According to r2SCAN, Rb₂Zn₂Si₈O₁₉ [C2] has a number of electrons in occupied 4p states per Rb atom of 6.0, a VBM-referenced center of mass of the occupied Rb 4p partial DOS of -8.36 eV, a number of electrons in occupied 3d states per Zn atom of 9.9, a VBM-referenced center of mass of the occupied Zn 3d partial DOS of -3.60 eV, a number of electrons in occupied 3p states per Si atom of 0.9 and a VBM-referenced center of mass of the occupied Si 3p partial DOS of -5.02 eV.

At the r2SCAN+rVV10 level, C₁₂H₁₃O₉Rb [P1̄] shows a number of electrons in occupied 4p states per Rb atom of 6.0, a VBM-referenced center of mass of the occupied Rb 4p partial DOS of -9.13 eV, a number of electrons in occupied 1s states per H atom of 0.6, a VBM-referenced center of mass of the occupied H 1s partial DOS of -5.92 eV, a number of electrons in occupied 2p states per C atom of 2.5 and a VBM-referenced center of mass of the occupied C 2p partial DOS of -4.97 eV.